We ran r²SCAN+rVV10 on monoclinic Rb₃TlU₂Te₆ (C2/m) and found that its mean electron effective mass is 39.00 m_e.

When trigonal Pb₂MnI₆ (P3̄1m) is calculated with r²SCAN+U+rVV10, the mean electron effective mass is 0.47 m_e.

When pyrochlore Gd₂Hf₂O₇ is calculated with r2SCAN meta-GGA, the mean electron effective mass is 0.75 m_e.

When K2PbSeS (P21/m) is calculated with r²SCAN+rVV10, the mean electron effective mass is 0.51 m_e.

We ran r²SCAN+rVV10 on C3H5N3O5Sr (Ima2) and found that its mean electron effective mass is 8.20 m_e.

When triclinic C₁₁H₈ClN₃O (P1̄) is calculated with r²SCAN+rVV10, the mean electron effective mass is 5.00 m_e.

When Cd2OS (I-42d) is calculated with r2SCAN meta-GGA, the mean electron effective mass is 0.12 m_e.

We ran r²SCAN+rVV10 on tetragonal Cs₇Cd₃Br₁₃ (I4/mcm) and found that its mean electron effective mass is 0.47 m_e.